double perovskite MoMgBa2O6 by r2SCAN+rVV10 -> volumetric mass density 6.21 g/cm3, energy of cohesion 5.89 eV/atom
ScHf6Pt7Ge7 (R3) by DFT-r2SCAN -> volumetric mass density 12.24 g/cm3, energy relative to the most stable decomposition products 16 meV/atom, energy of cohesion 6.26 eV/atom, electronic DOS g(E_F) 0.26 per eV per atom
TaO5As (Cmc21, no. 36) by DFT-r2SCAN -> volumetric mass density 5.11 g/cm3, energy relative to the most stable decomposition products -60 meV/atom, energy of cohesion 5.80 eV/atom
Be3W (P-3m1, no. 164) by DFT-r2SCAN -> volumetric mass density 8.82 g/cm3, energy relative to the most stable decomposition products 109 meV/atom, energy of cohesion 4.98 eV/atom, electronic DOS g(E_F) 0.17 per eV per atom
CrB-type NbB by DFT-r2SCAN -> volumetric mass density 7.54 g/cm3, energy relative to the most stable decomposition products -49 meV/atom, energy of cohesion 7.16 eV/atom, electronic DOS g(E_F) 0.23 per eV per atom [measured: density 7.57 g/cm³ (δ, orthorhombic, theoretical density)]
Cu4KS3 (P4/mmm, no. 123) by DFT-r2SCAN -> volumetric mass density 4.68 g/cm3, energy relative to the most stable decomposition products 3 meV/atom, energy of cohesion 3.68 eV/atom, electronic DOS g(E_F) 0.42 per eV per atom [measured: density 4.565 g/cm³ (tetragonal, X-ray density)]
BaIrGa4 (Pmma) by DFT-r2SCAN -> volumetric mass density 7.93 g/cm3, energy relative to the most stable decomposition products 36 meV/atom, energy of cohesion 3.94 eV/atom, electronic DOS g(E_F) 0.33 per eV per atom
Sr2Ge4TeO12 (P4/nbm) by DFT-r2SCAN -> volumetric mass density 4.83 g/cm3, energy relative to the most stable decomposition products 129 meV/atom, energy of cohesion 4.88 eV/atom
AlTe (P-3m1, no. 164) by r2SCAN+rVV10 -> volumetric mass density 4.08 g/cm3, energy relative to the most stable decomposition products 6 meV/atom, energy of cohesion 3.56 eV/atom
Cu2KH3P2O8F2 (C2/m, no. 12) by DFT-r2SCAN -> volumetric mass density 3.32 g/cm3, energy relative to the most stable decomposition products 5 meV/atom, energy of cohesion 4.43 eV/atom
Cr5N6 (P63/mcm) by DFT-r2SCAN -> volumetric mass density 5.96 g/cm3, energy relative to the most stable decomposition products 211 meV/atom, energy of cohesion 4.77 eV/atom
Zn7Ni11AlCmO32 (Cm, no. 8) by r2SCAN+U -> volumetric mass density 6.07 g/cm3, energy relative to the most stable decomposition products 106 meV/atom
La6Nd4Ir23 (R-3m) by DFT-r2SCAN -> volumetric mass density 15.66 g/cm3, energy relative to the most stable decomposition products 62 meV/atom, electronic DOS g(E_F) 0.70 per eV per atom
Cu4YSrBaO8 (Amm2, no. 38) by DFT-r2SCAN -> volumetric mass density 5.90 g/cm3, energy relative to the most stable decomposition products 12 meV/atom, energy of cohesion 4.98 eV/atom, electronic DOS g(E_F) 0.16 per eV per atom
Ru4Nb3Mg (I4/mmm, no. 139) by DFT-r2SCAN -> volumetric mass density 9.53 g/cm3, energy relative to the most stable decomposition products -17 meV/atom, energy of cohesion 6.14 eV/atom, electronic DOS g(E_F) 0.41 per eV per atom
Cu3Sb (P21/c, no. 14) by DFT-PBEsol -> volumetric mass density 8.16 g/cm3, energy relative to the most stable decomposition products 68 meV/atom, electronic DOS g(E_F) 0.32 per eV per atom